Simulation summary

Formula	System	Theory	Remark	Solution energy (taking up monoclinic HfO2 and giving off fluorite CeO2) [eV per Hf]	Absolute change on doping in the vacuum-level difference between the two faces [eV]
free-standing fluorite (Fm-3m) CeO₂(111) slab with 6 cation layers	1×2 lateral cell (102 Å²), no adsorbates, 1 substitutional Hf at Ce sites, dopants in the film centre	r²SCAN+rVV10	not checked against measurements	0.781	0.00